First-principles data

We ran r2SCAN+rVV10 on Se7O6F30 in R-3 and found that its formation enthalpy is -1.51 eV atom⁻¹.

We ran PBEsol on AgAuB₂S₄ in I-4 and found that its formation enthalpy is -0.21 eV atom⁻¹.

When HgTeSe2 in C2/m is calculated with vdW-DF3-opt2, the formation enthalpy is -0.08 eV atom⁻¹.

We ran HSE06 on intermetallic CoNiAl₂ in P2₁/m and found that its formation enthalpy is -0.23 eV atom⁻¹.